Relaxed structures from a DFT study of these cases:
- an N vacancy with added 2 F near the interface of Al2O3 on Al0.25Ga0.75N(0001)
- an N vacancy near the interface of Al2O3 on Al0.25Ga0.75N(0001)

They can include metastable forms and reference structures, such as a clean host or a free molecule. Learned potentials proposed many of the starting structures, and made any amorphous part.

A periodic cell (Al71F2Ga56H4N74O79, charge -1), relaxed in HSE06:
286
Lattice="11.4785 0 0 -0.4415 11.47 0 -0.3357 -0.4538 23.5157" pbc="T T T"
N 3.498 0.893 0.008
N 5.581 3.189 0.039
N 2.536 4.007 0.111
N 10.958 4.801 0.11
N 7.851 5.504 0.071
N 0.806 10.098 0.062
N 0.364 1.688 0.198
N 8.736 2.405 0.154
N 4.714 6.302 0.207
N 6.925 8.599 0.184
N 3.951 9.337 0.249
N 6.543 0.171 0.313
N 1.741 7.092 0.283
N 10.047 7.851 0.33
N 9.121 10.926 0.326
Al 5.18 1.465 0.723
Ga 2.19 2.188 0.72
Ga 7.36 3.727 0.684
Ga 10.488 3.014 0.751
Ga 4.321 4.476 0.764
Ga 1.228 5.263 0.802
Ga 9.582 6.006 0.808
Ga 6.543 6.771 0.781
Ga 2.571 10.633 0.757
Ga 10.963 11.347 0.809
Al 8.293 0.725 0.877
Al 3.491 7.585 0.852
Ga 0.362 8.363 0.858
Ga 8.671 9.099 0.9
Al 5.669 9.842 0.857
N 8.255 0.692 2.749
N 5.182 1.406 2.662
N 2.163 2.18 2.69
N 10.529 2.979 2.702
N 7.412 3.739 2.674
N 4.319 4.506 2.717
N 6.528 6.81 2.732
N 3.404 7.576 2.735
N 5.665 9.897 2.738
N 2.559 10.682 2.713
N 10.96 11.381 2.749
N 1.249 5.313 2.753
N 9.623 6.025 2.759
N 0.402 8.322 2.796
N 8.73 9.1 2.812
Al 6.517 0.188 3.322
Al 3.452 0.943 3.331
Ga 8.746 2.485 3.344
Ga 5.649 3.214 3.301
Ga 2.557 3.983 3.345
Ga 0.38 1.708 3.359
Ga 10.959 4.758 3.379
Ga 7.841 5.517 3.352
Ga 4.758 6.298 3.353
Al 1.69 7.056 3.378
Ga 10.077 7.818 3.384
Ga 6.958 8.59 3.407
Ga 3.873 9.383 3.354
Ga 0.824 10.131 3.409
Ga 9.175 10.898 3.392
N 6.55 0.178 5.209
N 3.428 0.915 5.238
N 5.664 3.25 5.244
N 0.336 1.733 5.313
N 8.8 2.488 5.296
N 2.556 3.981 5.292
N 10.938 4.719 5.332
N 7.826 5.566 5.299
N 4.802 6.335 5.305
N 1.677 7.045 5.272
N 10.048 7.854 5.328
N 3.846 9.411 5.3
N 9.192 10.847 5.338
N 6.998 8.576 5.353
N 0.851 10.146 5.351
Ga 5.216 1.452 5.844
Ga 8.304 0.69 5.913
Al 10.522 2.968 5.939
Ga 7.435 3.753 5.898
Ga 4.329 4.523 5.882
Ga 1.237 5.259 5.948
Ga 9.618 6.043 5.92
Al 6.54 6.82 5.909
Ga 3.438 7.607 5.925
Ga 0.362 8.343 5.939
Al 8.746 9.098 5.934
Ga 5.64 9.883 5.917
Ga -0.073 -0.068 5.97
Ga 2.127 2.193 5.967
Al 2.575 10.669 5.958
N 5.274 1.493 7.744
N 10.518 2.916 7.843
N 7.476 3.733 7.839
N 4.274 4.516 7.819
N 6.54 6.819 7.792
N 8.761 9.11 7.826
N -0.045 -0.036 7.918
N 8.32 0.716 7.863
N 2.099 2.221 7.944
N 1.264 5.221 7.915
N 9.635 6.031 7.855
N 3.438 7.657 7.871
N 0.361 8.332 7.874
N 5.59 9.889 7.859
N 2.598 10.679 7.862
Al 8.764 2.464 8.439
Ga 5.666 3.272 8.394
Ga 4.757 6.322 8.418
Ga 6.965 8.63 8.44
Ga 6.535 0.208 8.473
Al 0.353 1.701 8.538
Al 2.586 3.964 8.479
Ga 10.914 4.727 8.495
Ga 7.857 5.544 8.467
Ga 1.684 7.058 8.494
Ga 10.074 7.811 8.513
Al 3.851 9.423 8.509
Ga 9.212 10.896 8.504
Ga 3.568 1 8.612
Ga 0.836 10.12 8.55
N 8.753 2.482 10.318
N 5.629 3.324 10.323
N 4.752 6.287 10.328
N 6.473 0.214 10.433
N 2.641 3.965 10.407
N 7.806 5.544 10.411
N 1.675 6.988 10.437
N 6.922 8.7 10.37
N 3.827 9.449 10.399
N 0.239 1.711 10.485
N 10.856 4.696 10.464
N 10.028 7.745 10.456
N 0.742 9.98 10.467
N 9.194 10.89 10.451
Ga 4.999 1.527 10.753
Ga 7.394 3.725 10.906
Ga 1.206 5.21 10.88
Ga 8.26 0.703 11.042
Al 10.404 2.948 11.038
Al 4.396 4.563 10.974
Ga 6.489 6.869 10.96
Ga 3.462 7.606 11.018
Ga 8.732 9.108 11.003
Al 5.577 9.927 10.967
F 2.572 0.579 11.108
Ga -0.07 -0.197 11.166
Ga 1.902 2.365 11.171
Ga 9.522 6.009 11.175
Ga 0.322 8.206 11.168
Al 2.366 10.252 11.436
F 2.106 8.747 12.298
H 8.353 0.767 12.582
O 4.642 2.021 12.744
O 7.314 3.336 12.735
O 4.749 4.72 12.736
O 1.103 4.999 12.711
O 6.682 7.314 12.727
O 5.4 9.861 12.723
O 4.06 7.365 12.759
O 9.066 8.985 12.835
O 10.362 2.986 12.87
O 1.805 2.477 13.048
O 9.02 6.073 13.021
O -0.17 10.72 12.986
O 0.035 7.783 13.089
O 2.676 10.925 13.134
Al 5.657 3.319 13.569
Al 8.219 7.63 13.567
Al 8.72 2.82 13.743
Al 0.438 3.608 13.716
Al 5.394 8.22 13.687
Al 4.03 5.975 13.814
Al 0.795 6.363 13.796
Al 4.279 10.668 13.834
Al 10.596 9.222 13.92
Al 3.298 2.139 13.973
Al 1.167 11.192 14.271
O 8.657 1.256 14.641
O -0.379 5.297 14.613
O 2.409 6.173 14.617
O 5.479 0.428 14.819
O 4.137 3.521 14.837
Al 9.314 5.664 14.81
O 6.988 8.513 14.768
O 4.338 9.254 14.875
O 5.129 6.702 14.956
O 9.555 7.549 15.021
O 0.388 0.796 15.072
O 6.661 2.887 15.065
O 8.996 3.916 15.059
O 0.751 9.658 15.148
O 9.48 10.176 15.126
O 2.982 0.847 15.174
Al 10.133 0.435 15.286
Al 7.005 1.075 15.435
O 0.821 3.346 15.438
O 7.535 5.818 15.59
Al 8.009 9.514 15.844
Al 6.52 7.206 16.028
Al 7.478 4.102 16.184
Al 4.446 0.785 16.372
Al -0.11 4.729 16.359
Al 2.369 6.355 16.387
O 7.243 10.981 16.393
Al 0.548 1.911 16.561
Al 4.339 3.864 16.578
Al 4.05 9.021 16.554
O 2.528 8.102 16.722
O 10.296 1.273 16.805
O 0.752 6.152 16.838
Al 0.99 9.092 16.78
O 9.766 5.663 16.852
Al 9.637 7.448 16.912
O 6.133 1.318 17.036
O 7.988 8.168 17.012
O 3.833 2.302 17.21
O 5.919 4.394 17.241
O 5.317 7.936 17.238
O 3.264 5.126 17.286
O 10.808 8.749 17.311
O 3.939 10.655 17.293
O -0.217 3.404 17.583
O 8.473 3.687 17.682
Al 7.149 0.266 17.916
O 1.477 1.326 18.024
Al 9.598 2.375 17.967
O 1.561 9.797 18.371
O 8.47 1.081 18.649
Al 9.08 5.225 18.567
Al 3.311 2.257 18.885
O 9.723 7.101 18.88
Al 5.062 7.577 18.953
Al 10.274 9.194 18.977
Al 1.511 -0.087 19.103
Al 5.893 4.54 19.053
O 5.892 10.687 19.082
O 2.113 3.596 19.24
Al 2.916 5.232 19.235
O 8.68 10.006 19.222
Al 4.072 10.56 19.203
O -0.641 10.909 19.194
Al 0.276 3.334 19.346
O 4.646 5.911 19.307
O 3.733 8.722 19.269
O 1.67 6.563 19.356
O 3.399 0.522 19.474
O 10.528 2.054 19.501
O 10.641 4.828 19.528
Al 1.934 8.365 19.531
Al 9.832 0.376 19.563
O 4.817 3.193 19.578
O 7.525 5.115 19.585
Al -0.192 6.568 19.705
Al 7.102 9.594 19.723
O 6.486 8.005 19.819
O 0.112 8.424 19.966
O 1.581 -0.348 21.019
O 6.717 1.999 21.244
O 0.542 3.507 21.225
O 3.037 5.051 21.177
O 3.978 10.525 21.186
O 9.28 0.519 21.292
O 2.042 8.585 21.349
O 3.398 2.202 21.414
Al 5.236 2.863 21.445
O 5.793 4.69 21.447
Al 3.181 0.372 21.543
O 8.929 3.767 21.483
Al 7.588 5.048 21.524
O 10.816 6.288 21.468
O 7.228 9.673 21.494
O 8.017 6.845 21.61
O 4.816 7.559 21.6
O 10.017 9.195 21.628
Al 0.469 9.519 21.63
Al 2.238 3.56 21.742
Al 10.59 4.463 21.701
Al 8.337 2.037 21.776
Al 6.62 7.99 21.758
Al 4.462 5.816 21.857
Al 3.665 8.922 21.9
Al 9.627 7.459 22.021
Al 8.74 10.389 22.024
H 0.021 1.212 22.694
H 6.236 -0.303 22.805
H 1.375 6.665 22.78

A periodic cell (Al71F2Ga56H4N74O79, charge +3), relaxed in HSE06:
286
Lattice="11.4785 0 0 -0.4415 11.47 0 -0.3357 -0.4538 23.5157" pbc="T T T"
N 3.487 0.891 0.028
N 5.572 3.183 0.061
N 2.526 4.002 0.127
N 10.943 4.799 0.121
N 7.835 5.5 0.08
N 0.797 10.096 0.082
N 0.352 1.685 0.22
N 8.717 2.403 0.169
N 4.707 6.294 0.212
N 6.918 8.599 0.203
N 6.531 0.171 0.342
N 1.729 7.084 0.286
N 10.032 7.85 0.347
N 3.941 9.333 0.264
N 9.11 10.927 0.351
Al 5.167 1.465 0.726
Ga 2.18 2.185 0.717
Ga 10.47 3.014 0.742
Ga 7.341 3.724 0.678
Ga 4.315 4.47 0.759
Ga 1.215 5.258 0.794
Ga 9.564 6.002 0.801
Ga 6.531 6.767 0.774
Al 3.48 7.575 0.84
Ga 0.352 8.352 0.845
Ga 2.563 10.629 0.753
Ga 10.95 11.342 0.809
Al 8.279 0.726 0.888
Ga 8.66 9.1 0.905
Al 5.659 9.84 0.857
N 5.157 1.399 2.69
N 2.143 2.176 2.714
N 10.505 2.977 2.71
N 7.389 3.734 2.693
N 4.304 4.496 2.73
N 6.511 6.798 2.739
N 3.388 7.559 2.736
N 2.542 10.673 2.732
N 8.236 0.688 2.786
N 1.23 5.306 2.76
N 9.603 6.014 2.767
N 0.387 8.307 2.797
N 8.717 9.098 2.842
N 5.648 9.893 2.752
N 10.935 11.375 2.775
Al 6.486 0.183 3.312
Al 3.428 0.935 3.322
Ga 0.352 1.711 3.324
Ga 8.727 2.495 3.33
Ga 5.629 3.208 3.293
Ga 2.541 3.988 3.324
Ga 7.823 5.509 3.341
Ga 4.742 6.284 3.336
Ga 3.856 9.36 3.318
Ga 10.943 4.753 3.365
Al 1.674 7.044 3.362
Ga 10.067 7.8 3.356
Ga 6.936 8.574 3.377
Ga 0.8 10.109 3.369
Ga 9.153 10.893 3.383
N 6.503 0.176 5.233
N 3.386 0.898 5.284
N 0.297 1.734 5.309
N 8.771 2.496 5.317
N 5.639 3.231 5.269
N 2.538 3.991 5.3
N 10.923 4.707 5.342
N 7.806 5.553 5.311
N 4.782 6.31 5.311
N 1.655 7.037 5.276
N 10.034 7.83 5.323
N 6.969 8.555 5.341
N 3.828 9.375 5.286
N 0.814 10.119 5.336
N 9.161 10.845 5.422
Ga 8.244 0.726 5.846
Ga 5.18 1.457 5.825
Ga -0.051 -0.063 5.896
Ga 2.068 2.228 5.882
Al 10.493 2.972 5.935
Ga 7.401 3.757 5.898
Ga 4.314 4.511 5.881
Ga 1.212 5.262 5.937
Ga 9.601 6.022 5.899
Al 6.514 6.801 5.887
Ga 3.42 7.57 5.896
Ga 0.337 8.319 5.917
Al 8.712 9.037 5.863
Ga 5.615 9.85 5.868
Al 2.54 10.6 5.87
N 5.156 1.469 7.816
N 4.269 4.484 7.844
N 6.521 6.811 7.785
N 8.733 9.068 7.804
N 5.562 9.858 7.824
N 2.543 10.594 7.816
N -0.069 -0.044 7.938
N 8.251 0.729 7.898
N 2.037 2.23 7.932
N 10.495 2.908 7.865
N 7.426 3.717 7.867
N 1.248 5.225 7.934
N 9.621 6.018 7.852
N 3.424 7.615 7.863
N 0.342 8.323 7.882
Ga 9.164 10.882 7.998
Ga 3.385 0.932 8.146
Ga 6.438 0.164 8.41
Al 8.742 2.497 8.435
Ga 7.842 5.548 8.441
Ga 4.753 6.294 8.403
Ga 6.933 8.608 8.416
Al 3.846 9.358 8.445
Ga 5.631 3.246 8.451
Al 2.571 3.98 8.472
Ga 10.905 4.732 8.499
Ga 1.675 7.054 8.493
Ga 10.066 7.783 8.496
Ga 0.784 10.081 8.541
Al 0.31 1.702 8.554
N 6.399 0.16 10.343
N 8.755 2.511 10.342
N 4.776 6.267 10.33
N 6.94 8.718 10.35
N 3.838 9.411 10.348
N 5.642 3.272 10.402
N 2.659 3.976 10.398
N 7.837 5.604 10.387
N 10.064 7.788 10.444
N 0.301 1.694 10.525
N 10.87 4.709 10.475
N 1.691 7.048 10.474
N 0.824 10.058 10.512
F 3.217 0.757 10.561
Ga 8.185 0.76 10.826
Ga 7.428 3.84 10.945
Ga 1.215 5.245 10.9
Al 4.394 4.558 11.015
Ga 6.501 6.879 10.962
Ga 3.502 7.572 10.971
Al 5.577 9.885 10.977
Al 10.425 2.968 11.086
Ga 8.718 9.031 11.052
N 9.13 10.976 11.142
Ga 1.923 2.433 11.198
Ga 9.549 6.031 11.201
Ga 0.327 8.249 11.176
Al 2.524 10.457 11.17
Ga 0.026 -0.137 11.306
Ga 5.579 1.596 11.3
H 9.006 10.896 12.163
F 7.272 1.166 12.45
O 1.15 4.991 12.715
O 6.639 7.374 12.71
O 5.35 9.929 12.711
O 4.687 2.088 12.831
O 7.31 3.638 12.774
O 4.688 4.789 12.768
O 3.903 7.523 12.762
O 10.344 3 12.881
O 9.109 8.909 12.859
O 2.629 10.79 12.89
O 1.849 2.443 13.042
O 9.04 6.104 13.023
O -0.171 10.716 13.049
O 0.263 7.862 13.054
Al 8.183 7.614 13.606
Al 5.683 3.47 13.677
Al 0.403 3.644 13.747
Al 5.371 8.312 13.71
Al 8.626 2.889 13.823
Al 4 6.095 13.802
Al 0.857 6.369 13.815
Al 4.183 10.733 13.851
Al 3.31 2.177 14.042
Al 10.615 9.143 14.035
Al 1.153 11.146 14.28
O 8.728 1.23 14.529
O -0.343 5.301 14.582
O 2.434 6.177 14.647
O 5.545 0.429 14.797
Al 9.36 5.693 14.842
O 7.004 8.562 14.759
O 4.211 3.505 14.881
O 5.144 6.795 14.897
O 4.287 9.311 14.873
O 3.109 0.664 14.983
O 6.813 2.895 15.014
O 9.659 7.589 15.007
O 0.46 0.785 15.125
O 9.074 3.945 15.11
O 0.762 9.608 15.149
O 9.502 10.194 15.124
Al 10.18 0.455 15.28
Al 7.086 1.042 15.399
O 0.863 3.348 15.432
O 7.545 5.851 15.515
Al 8.04 9.538 15.864
Al 6.539 7.239 16.028
Al 7.532 4.141 16.218
Al 4.553 0.758 16.373
Al -0.1 4.745 16.371
Al 2.381 6.362 16.429
O 7.294 11.013 16.397
Al 0.547 1.939 16.602
Al 4.356 3.855 16.634
Al 4.059 9.036 16.573
O 2.549 8.106 16.734
O 10.288 1.332 16.773
O 9.769 5.685 16.822
O 0.74 6.2 16.796
Al 1.004 9.078 16.81
O 6.194 1.354 16.994
Al 9.677 7.462 16.954
O 8.011 8.154 16.977
O 3.823 2.249 17.143
O 5.95 4.407 17.224
O 5.332 7.941 17.227
O 3.263 5.108 17.293
O 10.81 8.787 17.326
O 3.977 10.67 17.3
O -0.185 3.428 17.588
O 8.499 3.721 17.704
Al 7.176 0.3 17.927
O 1.515 1.336 18.027
Al 9.608 2.398 17.986
O 1.572 9.799 18.378
Al 9.086 5.252 18.599
O 8.493 1.108 18.661
Al 3.255 2.228 18.826
O 9.733 7.092 18.868
Al 5.075 7.589 18.957
Al 10.291 9.239 18.997
Al 1.53 -0.086 19.121
Al 5.893 4.552 19.066
O 5.909 10.722 19.085
O 2.11 3.596 19.238
O 8.687 10.024 19.232
Al 4.094 10.572 19.232
O -0.628 10.942 19.196
Al 2.926 5.225 19.267
O 4.649 5.923 19.299
O 1.674 6.566 19.347
O 3.747 8.736 19.268
Al 0.283 3.362 19.37
O 3.401 0.521 19.482
O 10.553 2.069 19.5
O 4.785 3.198 19.522
O 10.645 4.842 19.537
Al 1.948 8.368 19.545
Al 9.846 0.4 19.588
O 7.523 5.133 19.59
Al -0.185 6.581 19.727
Al 7.107 9.626 19.746
O 6.494 8.033 19.821
O 0.113 8.434 19.974
O 1.587 -0.349 21.033
O 6.702 1.998 21.238
O 0.543 3.524 21.241
O 3.038 5.049 21.184
O 3.987 10.53 21.203
O 9.285 0.533 21.311
O 3.407 2.205 21.434
Al 5.217 2.856 21.41
O 5.782 4.677 21.427
O 2.045 8.583 21.36
O 8.92 3.769 21.49
Al 7.579 5.049 21.522
O 10.808 6.297 21.483
O 7.226 9.685 21.517
Al 3.185 0.375 21.551
O 8.009 6.846 21.623
O 4.821 7.559 21.61
O 10.017 9.203 21.646
Al 0.471 9.519 21.639
Al 10.581 4.468 21.709
Al 8.319 2.041 21.78
Al 2.239 3.557 21.752
Al 6.619 7.998 21.76
Al 4.464 5.815 21.858
Al 3.668 8.922 21.907
Al 9.616 7.467 22.031
Al 8.74 10.4 22.04
H 0.01 1.205 22.715
H 6.229 -0.299 22.832
H 1.363 6.654 22.782

A periodic cell (Al71F2Ga56H4N74O79, charge -2, net moment 1 μB), relaxed in HSE06:
286
Lattice="11.4785 0 0 -0.4415 11.47 0 -0.3357 -0.4538 23.5157" pbc="T T T"
N 3.5 0.888 0.011
N 5.581 3.186 0.034
N 2.533 4.004 0.118
N 10.957 4.802 0.115
N 7.847 5.504 0.062
N 0.805 10.097 0.06
N 0.366 1.689 0.198
N 8.73 2.404 0.15
N 4.713 6.3 0.2
N 6.925 8.602 0.182
N 6.543 0.172 0.317
N 1.744 7.091 0.283
N 10.046 7.854 0.326
N 3.955 9.339 0.252
N 9.121 10.929 0.325
Al 5.18 1.466 0.727
Ga 2.192 2.184 0.731
Ga 7.356 3.728 0.687
Ga 10.487 3.012 0.753
Ga 4.323 4.473 0.767
Ga 1.23 5.264 0.809
Ga 9.579 6.008 0.811
Ga 6.543 6.773 0.78
Ga 2.571 10.632 0.765
Ga 10.965 11.349 0.812
Al 8.292 0.727 0.883
Al 3.494 7.585 0.852
Ga 0.363 8.361 0.861
Ga 8.672 9.101 0.903
Al 5.672 9.845 0.863
N 5.188 1.406 2.667
N 2.171 2.181 2.701
N 10.536 2.981 2.705
N 7.415 3.742 2.678
N 4.326 4.508 2.721
N 6.534 6.814 2.732
N 3.411 7.579 2.737
N 5.672 9.902 2.744
N 2.566 10.684 2.721
N 8.26 0.694 2.756
N 1.255 5.319 2.761
N 9.628 6.03 2.762
N 0.41 8.325 2.8
N 8.739 9.104 2.816
N 10.967 11.383 2.754
Al 6.522 0.192 3.333
Al 3.46 0.944 3.341
Ga 8.754 2.49 3.348
Ga 5.654 3.213 3.309
Ga 0.387 1.71 3.367
Ga 2.563 3.987 3.353
Ga 10.966 4.761 3.383
Ga 7.847 5.52 3.355
Ga 4.765 6.3 3.357
Al 1.698 7.061 3.384
Ga 10.086 7.822 3.391
Ga 6.967 8.593 3.41
Ga 3.88 9.386 3.361
Ga 0.831 10.133 3.416
Ga 9.185 10.902 3.398
N 6.562 0.183 5.224
N 3.439 0.916 5.251
N 0.35 1.735 5.326
N 8.816 2.493 5.301
N 5.676 3.246 5.257
N 2.569 3.988 5.304
N 10.955 4.725 5.342
N 7.839 5.57 5.305
N 4.818 6.339 5.312
N 1.69 7.055 5.282
N 10.066 7.861 5.341
N 3.861 9.414 5.31
N 9.211 10.85 5.347
N 7.015 8.579 5.358
N 0.868 10.152 5.364
Ga 8.325 0.694 5.914
Ga 5.221 1.451 5.868
Al 10.538 2.973 5.942
Ga 7.448 3.755 5.899
Ga 4.344 4.526 5.887
Ga 9.633 6.047 5.921
Al 6.556 6.825 5.912
Ga 3.454 7.61 5.929
Al 8.761 9.103 5.94
Ga 5.655 9.883 5.924
Ga -0.053 -0.066 5.984
Ga 2.142 2.2 5.977
Ga 1.253 5.27 5.957
Ga 0.379 8.354 5.954
Al 2.592 10.671 5.969
N 5.266 1.486 7.777
N 10.539 2.926 7.847
N 7.491 3.734 7.844
N 4.295 4.519 7.827
N 6.562 6.824 7.797
N 8.781 9.119 7.835
N -0.009 -0.034 7.945
N 8.35 0.723 7.862
N 1.287 5.249 7.936
N 9.656 6.04 7.861
N 3.462 7.656 7.879
N 0.385 8.353 7.903
N 5.61 9.886 7.869
N 2.626 10.673 7.878
N 2.116 2.239 7.956
Al 8.786 2.47 8.435
Ga 5.681 3.268 8.4
Ga 4.784 6.321 8.413
Ga 6.564 0.208 8.467
Al 0.374 1.715 8.546
Al 2.604 3.983 8.485
Ga 10.938 4.737 8.494
Ga 7.879 5.546 8.461
Ga 1.712 7.083 8.513
Ga 10.091 7.82 8.512
Ga 6.987 8.635 8.451
Al 3.879 9.412 8.519
Ga 9.241 10.903 8.51
Ga 0.88 10.131 8.583
Ga 3.558 1 8.662
N 8.782 2.497 10.314
N 5.644 3.318 10.329
N 4.792 6.282 10.327
N 6.53 0.214 10.398
N 2.662 4.017 10.414
N 7.842 5.548 10.408
N 6.954 8.697 10.383
N 3.85 9.398 10.419
N 0.263 1.729 10.488
N 10.889 4.717 10.464
N 1.714 7.057 10.487
N 10.069 7.767 10.462
N 0.877 10.021 10.548
N 9.249 10.892 10.46
Ga 5.034 1.517 10.805
Ga 7.416 3.729 10.899
Ga 1.228 5.263 10.887
Ga 8.298 0.71 11.019
Al 10.427 2.969 11.035
Al 4.422 4.565 10.991
Ga 6.527 6.867 10.956
Ga 3.53 7.575 11.002
Ga 8.754 9.12 11.011
Al 5.61 9.937 11.016
Ga -0.023 -0.177 11.205
Ga 1.901 2.438 11.182
Ga 9.554 6.017 11.172
Ga 0.336 8.257 11.154
Al 2.54 10.426 11.421
F 2.405 0.666 11.62
F 4.574 -0.051 12.031
H 8.364 0.791 12.561
O 4.59 2.251 12.733
O 7.331 3.381 12.735
O 4.787 4.83 12.731
O 1.083 5.101 12.71
O 6.654 7.206 12.747
O 3.893 7.417 12.811
O 9.069 8.939 12.839
O 5.527 9.688 12.759
O 10.365 3.033 12.865
O 9.062 6.083 13.028
O -0.266 10.738 13.026
O 1.777 2.657 13.056
O 0.211 7.91 13.072
O 2.487 10.275 13.216
Al 5.669 3.425 13.566
Al 8.191 7.601 13.559
Al 8.731 2.838 13.731
Al 0.416 3.704 13.722
Al 5.391 8.16 13.71
Al 4.255 10.578 13.717
Al 3.976 5.975 13.845
Al 0.815 6.434 13.815
Al 3.265 2.284 13.948
Al 10.566 9.206 13.961
Al 1.148 11.079 14.246
O 8.66 1.265 14.618
O -0.358 5.341 14.629
O 5.486 0.378 14.717
O 2.38 6.174 14.68
O 4.098 3.664 14.835
Al 9.326 5.674 14.826
O 7.009 8.458 14.77
O 3.027 0.808 14.943
O 4.39 9.24 14.89
O 6.637 2.904 15.05
O 5.115 6.689 14.956
O 9.603 7.563 15.025
O 0.425 0.758 15.097
O 9.007 3.92 15.059
O 9.445 10.178 15.13
O 0.655 9.616 15.197
Al 10.148 0.43 15.255
Al 6.988 1.051 15.364
O 0.787 3.356 15.44
O 7.536 5.813 15.576
Al 7.989 9.499 15.842
Al 6.512 7.189 16.037
Al 7.474 4.097 16.18
Al 4.45 0.749 16.257
Al -0.122 4.73 16.379
Al 2.345 6.351 16.444
O 7.212 10.964 16.363
Al 4.042 9.012 16.545
Al 0.527 1.908 16.55
Al 4.337 3.878 16.582
O 2.509 8.102 16.737
O 10.28 1.278 16.774
O 9.752 5.665 16.847
Al 0.963 9.082 16.816
O 0.733 6.139 16.91
Al 9.634 7.451 16.931
O 6.109 1.303 16.961
O 7.98 8.153 17.013
O 3.801 2.273 17.106
O 5.917 4.399 17.243
O 5.306 7.919 17.24
O 3.257 5.119 17.317
O 3.904 10.661 17.252
O 10.786 8.75 17.353
O -0.234 3.392 17.585
O 8.465 3.686 17.676
Al 7.124 0.269 17.871
Al 9.585 2.369 17.95
O 1.483 1.32 18.005
O 1.551 9.797 18.387
O 8.451 1.072 18.613
Al 9.068 5.223 18.574
Al 3.252 2.23 18.788
O 9.709 7.087 18.89
Al 5.054 7.579 18.959
Al 10.256 9.195 19.014
Al 1.499 -0.088 19.112
Al 5.876 4.537 19.064
O 5.868 10.7 19.05
O 2.088 3.58 19.217
O 8.659 10.012 19.221
Al 4.047 10.569 19.176
O -0.656 10.914 19.2
Al 2.916 5.207 19.254
O 4.64 5.915 19.319
O 3.726 8.729 19.252
Al 0.255 3.333 19.351
O 1.678 6.556 19.376
O 3.38 0.527 19.453
O 10.509 2.045 19.488
O 4.767 3.188 19.526
O 10.633 4.824 19.519
Al 1.934 8.358 19.543
Al 9.805 0.372 19.554
O 7.515 5.112 19.582
Al -0.193 6.558 19.704
Al 7.075 9.621 19.725
O 6.479 8.024 19.815
O 0.11 8.414 19.973
O 1.577 -0.346 21.019
O 6.707 2.009 21.215
O 0.534 3.503 21.223
O 3.035 5.028 21.175
O 3.97 10.53 21.17
O 9.255 0.52 21.28
O 3.399 2.196 21.43
Al 5.214 2.851 21.429
O 5.78 4.676 21.419
O 2.045 8.591 21.352
O 8.924 3.767 21.479
Al 7.579 5.046 21.525
O 10.808 6.281 21.465
O 7.209 9.688 21.495
Al 3.178 0.373 21.55
O 8.008 6.847 21.602
O 4.809 7.56 21.592
O 10.003 9.196 21.61
Al 0.468 9.519 21.638
Al 10.585 4.459 21.718
Al 8.322 2.04 21.775
Al 2.231 3.544 21.755
Al 6.615 7.997 21.758
Al 4.457 5.812 21.851
Al 3.667 8.931 21.905
Al 9.621 7.456 22.017
Al 8.73 10.394 22.026
H 0.027 1.213 22.694
H 6.238 -0.303 22.809
H 1.376 6.662 22.78
